Crystal & Symmetry & Case & Theory & Remark & Result \\
\hline
orthorhombic BiVN$_2$F$_2$ & Cmmm & shear strain of +4.5% between the [001] and [100] directions & LDA & - & density of states within about 0.2 eV of the Fermi level 0.461 states/eV per atom; spin polarisation near the Fermi level 41.15 %; largest spin moment on one atom 0.947 μB; energy relative to the unstrained cell 6.589 meV/atom; shear stress 3.532 GPa \\
cubic Li$_2$O$_3$ & Pn$\bar{3}$m & cell parameters taken from Ag$_2$O$_3$ & RPBE & doubtful & density of states within about 0.2 eV of the Fermi level 0.782 states/eV per atom \\
rhombohedral FePd$_4$ & R$\bar{3}$m & cell parameters taken from FeCu$_4$ & PBE & - & density of states within about 0.2 eV of the Fermi level 1.027 states/eV per atom; spin polarisation near the Fermi level -6.41 %; largest spin moment on one atom 2.714 μB \\
orthorhombic CuGaSn$_2$O$_6$ & Pmm2 & - & PBE+U & - & density of states within about 0.2 eV of the Fermi level 0.111 states/eV per atom; spin polarisation near the Fermi level -72.65 %; largest spin moment on one atom 0.139 μB \\
cubic Se (selenium) & Pm$\bar{3}$m & - & PBEsol & - & density of states within about 0.2 eV of the Fermi level 0.496 states/eV per atom; mean Fermi velocity 15.86 10⁵ m/s \\
In2P3 & C2/m & - & PBE & - & density of states within about 0.2 eV of the Fermi level 0.257 states/eV per atom \\
HfZrTiN3 & P3m1 & +3% biaxial strain in the (0001) plane, other dimensions held & MS2 & doubtful: the k-mesh, or the interpolation on it, may be too coarse & density of states within about 0.2 eV of the Fermi level 0.365 states/eV per atom \\
RuCo4Ni2 & Cm & +1.6% biaxial strain in the (010) plane & r2SCAN & - & density of states within about 0.2 eV of the Fermi level 0.965 states/eV per atom; spin polarisation near the Fermi level -61.42 %; largest spin moment on one atom 1.955 μB \\
monoclinic GaAlSb$_2$ & Cm & shear strain of +1.12% between the [100] and [010] directions & rSCAN & - & density of states within about 0.2 eV of the Fermi level 0.364 states/eV per atom; mean Fermi velocity 9.694 10⁵ m/s \\
tetragonal FePtPd$_6$ & P4/mmm & cell parameters taken from FePtNi$_6$ & PBEsol & - & density of states within about 0.2 eV of the Fermi level 0.996 states/eV per atom; spin polarisation near the Fermi level -5.35 %; largest spin moment on one atom 2.749 μB \\
Fe2Co3Ni3 & P-4m2 & - & PBE & - & density of states within about 0.2 eV of the Fermi level 0.759 states/eV per atom; spin polarisation near the Fermi level -59.36 %; largest spin moment on one atom 2.749 μB \\
WReS$_2$Se$_2$ & - & sheet & LDA & - & density of states within about 0.2 eV of the Fermi level 0.434 states/eV per atom \\
tetragonal LiCuPbN$_2$ & P$\bar{4}$m2 & under 8 GPa pressure & revPBE & doubtful & density of states within about 0.2 eV of the Fermi level 0.120 states/eV per atom \\
trigonal PtCu$_2$ & P$\bar{3}$m1 & - & PBEsol & - & density of states within about 0.2 eV of the Fermi level 0.347 states/eV per atom \\
trigonal TiCr$_3$Al$_2$C$_2$ & P3m1 & shear strain of +3.38% between the [1$\bar{1}$00] and [11$\bar{2}$0] directions & rSCAN & - & density of states within about 0.2 eV of the Fermi level 0.550 states/eV per atom \\
hexagonal ReSTe & P$\bar{6}$m2 & - & rev-vdW-DF2 & - & density of states within about 0.2 eV of the Fermi level 0.884 states/eV per atom \\